DFT results

Within rev-vdW-DF2, CH$_{3}$CCH on Mo(111) (remark: this method missed its lab check on binding energies) is found to have a harmonic ΔG$_{ads}$ at 200 °C, 10 Pa of -1.92 eV, a harmonic ΔG$_{ads}$ at 300 °C, 10 Pa of -1.65 eV and a harmonic ΔG$_{ads}$ at 400 °C, 10 Pa of -1.38 eV. Within rev-vdW-DF2//r²SCAN+rVV10, the reaction Ga* + 3 F* + 2 SiBr4(g) → Ga vacancy + GaFBr2(g) + 2 SiFBr3(g) at a top Ga atom (originally bonded to 3 F and 2 O) on fluorinated β-Ga2O3(010), with 11.6 F per nm² (1.37 nm² cell) (remark: r2SCAN+rVV10 missed its lab check on which materials etch; the surface is metastable, as it has a lower form) is found to have an overall ΔE per removed atom of 1.96 eV. Within HSE06 on r²SCAN geometries, Mg-substituted InAs (F-43m, 3.12% Mg occupancy on the In site, 5.6×10²⁰ cm⁻³) (periodically arranged neutral impurities, cell dimensions from r2SCAN+rVV10 for the undoped crystal, no spin-orbit interaction) (remark: this method missed its lab check) is found to have a calculated bandgap shift of the undoped host with the same number of holes and a uniform compensating background of -0.008 eV, a shift of the absorption edge to higher energy in the dopant-free host with the same number of holes in jellium of 0.382 eV, an optical effective mass m*$_{opt}$ of the dopant-free host with as many holes and a uniform neutralizing background of 0.449 mₑ and an unscreened Drude plasma frequency of the pure host with equivalent jellium-compensated hole doping of 1.31 eV. Within B3LYP-D4/C-PCM, the first transition state in the aqueous cleavage of the Si-O bond of Si(OH)2-O in the ring Si(OH)2O(Si(OH)2O)2 (a cluster model of strained SiO2) by F⁻ (3 further explicit waters, etchant at 1 mol/L, associative path; at this point: Si-F forms) is found to have an interatomic distance r(Si-O) for the bond to the departing group of 1.655 Å, an absolute value of the imaginary frequency of 170 cm-1, a d(Si–F) of the forming bond of 2.127 Å and a ∠(forming bond, bond to LG) of 84 °. Within r²SCAN+rVV10, the etch step (*O)3SiF + ClF3(g) → (*O)2SiF2 + *OClF2 (ClF3 breaking the Si-O back bond) on low-cristobalite SiO$_{2}$(101) surface with 4.9 F per 100 Å² (1.63 nm² slab model) (remark: not checked against measurements) is found to have an adsorption energy E$_{ads}$ before reaction (negative = exothermic) of -0.37 eV. Within a collision-limit estimate on PBE0-D3(BJ), the gas-phase reaction Fe(iPr-amd)3 → Fe(iPr-amd)2 + iPr-amd (iPr-amd: N,N'-diisopropylacetamidinato) (remark: not checked against measurements; a ground state's spin is unsure) is found to have a log10 k$_{∞}$ (s⁻¹), upper bound, 200 °C of 3.9, a log10 k$_{∞}$ (s⁻¹), upper bound, 300 °C of 7.1 and a log10 k$_{∞}$ (s⁻¹), upper bound, 400 °C of 9.4. the gas-phase dissociative electron attachment e⁻ + InMe2(vinyl) → InMe(vinyl) + CH3⁻ was studied in B2GP-PLYP-D3(BJ)//ωB97X-D3(BJ) (remark: not checked against measurements), where its reaction threshold energy from thermochemistry at 0 K equals 2.70 eV. Within RPBE, the fcc Rh(111) / 7 atomic planes of bcc Ta(110) / fcc Rh(111) junction (listed from the bottom up, matched at 11:9:11 surface cells, strained by up to 0.4%, each crystal's close-packed rows turned from the last one's by 5° then 5°, the two leads aligned) (remark: the same calculation in r2SCAN missed its lab check; an idealized interface) is found to have a Dupré work of adhesion of the Ta/upper Rh interface of 4.78 J m-2. The C-C pair (C$_{N}$–C$_{N}$) in beta-trisilicon tetranitride (charge -1, spin 1/2, on the N site with 3 Si at a mean 1.73 Å and the N site with 3 Si at a mean 1.73 Å, about C3h symmetry, nucleus: C with 3 Si at 1.78 Å, part of the defect and with the most spin, mean of 2 alike) was studied in hybrid DFT (HSE06) (remark: this charge is never the stable one), where its A$_{iso}$(¹³C) equals 71.8 MHz, its anisotropic ¹³C HFC A$_{aniso}$ (A∥ = A$_{iso}$ + 2A_aniso) equals 39.0 MHz, its local spin population from Voronoi analysis equals 0.408 electrons, its spin-up minus spin-down s occupation in the atom's PAW sphere equals 0.017 electrons and its p-orbital spin population in the atom's PAW sphere equals 0.217 electrons. Within r²SCAN+rVV10//rev-vdW-DF2, the reaction TiI4* + SiH3* → TiI3* + SiH3I* on Si/Ti-terminated C54-TiSi2(131) (axes a < b < c) (remark: this method puts whole depositions too far uphill) is found to have a reaction energy with each species adsorbed separately of 0.65 eV. Within ωB97M-V//ωB97X-D3(BJ), gaseous Y(SiH3)3 (name: tris(silyl)yttrium) is found to have a Si 3p character of the orbital vacated on vertical ionization of 64 %, an Y 4d character of the orbital vacated on vertical ionization of 14 %, a H 1s character of the orbital vacated on vertical ionization of 9 %, a Si 3s character of the orbital vacated on vertical ionization of 7 %, a contribution from outside the free atoms' occupied shells to the orbital emptied by vertical ionisation of 5 % and a r$_{rms}$ of the orbital vacated on vertical ionisation of 2.4 Å. Tc in an interstitial position in elemental silicon-I (charge state +1) was studied in DFT (r2SCAN) (remark: such values missed their lab check; one k-point can split like atoms by about 0.3 eV; the frozen core may make Si's shifts 10 to 20% too large), where its ΔE$_{B}$(Si 2p) relative to the perfect crystal (initial state, mean of 4 atoms 2.4 Å from the defect centre) equals 0.79 eV, its ΔE$_{B}$(Si 2p) relative to the perfect crystal (initial state, mean of 6 atoms 2.7 Å from the defect centre) equals 0.46 eV and its ΔE$_{B}$(Si 2p) relative to the perfect crystal (initial state, mean of 5 atoms 4.5 Å from the defect centre) equals 0.30 eV. An O atom (neighbours Zn at 1.93 Å (which has 5 O), Zn at 1.94 Å (3 O), Zn at 2.03 Å (5 O), In at 2.17 Å (6 O); 3.0 Å from the defect) at an O vacancy holding one H (charge -1; as H on metal; the missing O was bonded to 4 Zn; nearest metals Zn at 1.8 Å, Zn at 1.9 Å, Zn at 2.4 Å, Zn at 2.6 Å and Zn at 3.2 Å) in amorphous oxide of In and Zn in the atomic ratio 1:5 was studied in HSE06 ΔSCF on r²SCAN geometries (remark: not checked against measurements; a learned potential made the glass; it may ionize in a larger cell; metals trap two of the electrons, and in HSE06 such forms are almost never as stable as charge +1; without the cell's charged background, about 0.2 eV higher per unit of positive charge), where its ΔBE(O 1s) relative to the O mean in the defect-free film equals -0.56 eV. P on Si's site next to interstitial C in 4H-SiC (space group P63mc) (4H polytype, charge +1, spin 1, on the hexagonal site of Si, about Cs symmetry, nucleus: C with 1 P at 1.82 Å and 3 Si at 1.92 to 1.94 Å, 3.3 Å from the atom with the most spin, mean of 2 alike) was studied in PBEsol on HSE06 geometries, where its A$_{iso}$(¹³C) equals 17.2 MHz, its anisotropic ¹³C HFC A$_{aniso}$ (A∥ = A$_{iso}$ + 2A_aniso) equals 1.72 MHz and its local spin population from Voronoi analysis equals 0.034 electrons. an N dangling bond (backed by three Si) near the interface of Si3N4 on Si(111) (5.2 Å into the amorphous Si3N4 from interface 1, total charge 0, reaction: N• + H2 → N-H + H) was studied in r²SCAN+rVV10 (remark: one path at one site in one model; not checked against measurements), where its energy of the transition state relative to the neutral passivated site alone and a free H atom equals 0.14 eV and its energy of the final state relative to the neutral passivated site alone and a free H atom equals -0.06 eV. the splitting of a free Al(SiH$_{3}$)Cl molecule into neutral Al(SiH$_{3}$) and Cl fragments was studied in ωB97M-V//ωB97X-D3(BJ) (remark: not checked against measurements), where its bond cleavage energy at 0 K equals 3.70 eV. cyclo[CH(SiI)CHCHCHCH](ads) → Cp(ads) + SiI(ads) on the mixed Ru/Si-terminated (110) surface of CsCl-structured RuSi was studied in harmonic transition-state theory on r²SCAN+rVV10//rev-vdW-DF2 (remark: the same calculation in rev-vdW-DF2 missed its lab check on barriers), where its log10 of the rate constant of the forward reaction in s⁻¹ at 200 °C equals 5.0, its log10 of the rate constant of the forward reaction in s⁻¹ at 300 °C equals 6.4, its log10 of the rate constant of the forward reaction in s⁻¹ at 400 °C equals 7.4 and its log10 of the reverse rate constant in s⁻¹ at 300 °C, per site at unit coverages equals 10.3. Within LDA on r²SCAN geometries, the γ-line for a rigid shift of 1/3[2$\bar{1}$$\bar{1}$0] on the (0001) plane of hexagonal GaAs (gallium monoarsenide) (space group P6$_{3}$mc) (shuffle set) (remark: not checked against measurements) is found to have an unstable SFE with both in-plane and out-of-plane relaxation of 1117 mJ/m². Within r²SCAN+rVV10, monoclinic (P21/c) Hf0.5Zr0.5O2 with La on 3.12% of the cation sites and Ta on 3.12% of the cation sites (stress-free, one quasi-random Hf15Zr15LaTaO64 cell) is found to have a crystallographic density of 8.025 g/cc and an effective polar phonon wavenumber of 340 cm-1. the splitting of a free SOBr$_{2}$ molecule into neutral SOBr and Br fragments was studied in B2GP-PLYP-D3(BJ)//ωB97X-D3(BJ) (remark: not checked against measurements), where its bond cleavage energy at 0 K equals 1.58 eV. Within DFT (r2SCAN), missing O atom near the interface of amorphous HfO$_{2}$ with amorphous InGa$_{3}$Zn$_{2}$O$_{8}$ (within non-crystalline InGa$_{3}$Zn$_{2}$O$_{8}$, 6.3 Å from interface no. 1) (remark: one site in one model; the glass itself may hold the carrier; a nearby site is lower; a lower state of another sort isn't counted; a lower structure may be missing; the same calculation in HSE06 missed its lab check) is found to have a +2/0 trap level above the valence band edge of amorphous InGa$_{3}$Zn$_{2}$O$_{8}$ of 1.19 eV. Within rev-vdW-DF2, AlHCl* → AlCl* + H* on Co(0001) (remark: this method missed its lab check; the saddle is mainly another motion than the bond's breaking) is found to have an activation barrier relative to the adsorbed reactant of 0.21 eV. Within HSE06 on r²SCAN+rVV10 geometries, antipolar orthorhombic (Pbca) HfO2 with La on 3.12% of the cation sites and F on 1.56% of the anion sites (stress-free, one quasi-random Hf31LaO63F cell) (remark: not checked against measurements) is found to have a HOMO energy relative to the polar Pca2_1 phase, anion-aligned of -0.04 eV and a CBM relative to the polar Pca21 phase's CBM, anion-aligned of -0.17 eV. Within r²SCAN+rVV10//rev-vdW-DF2, SiH$_{3}$ adsorbed on Si/Ti-terminated Ti$_{5}$Si$_{3}$(0001) (lateral cell area: 1.44 nm²) (remark: not checked against measurements; the surface itself rearranges; run without spin, with rev-vdW-DF2's change with spin added) is found to have an E$_{f}$ per adsorbate at 6.9 nm⁻² (average, referenced to SiH$_{4}$(g) and H$_{2}$(g)) of -0.85 eV and an E$_{f}$ per adsorbate at 8.3 nm⁻² (average, referenced to SiH$_{4}$(g) and H$_{2}$(g)) of -0.54 eV.